Simulation summary

Formula & Case & Theory & Remark & ¹⁷O quadrupolar coupling constant C_Q [MHz] \\
\hline
amorphous In-Ga-Zn oxide (In:Ga:Zn = 1:2:1) & O atom (bonded to 3 In and 1 Ga; to 2 In and 1 Ga without the defect; 2.60 Å from the defect) at an O vacancy (charge 0; the missing O was bonded to 1 In and 2 Ga; nearest metals In at 1.6 Å, Ga at 1.7 Å, Ga at 2.9 Å, In at 3.1 Å and Zn at 3.4 Å) & LAK on r2SCAN geometries & such values missed their lab check; a learned potential made the glass; includes a lasting rearrangement of the glass & -1.94 \\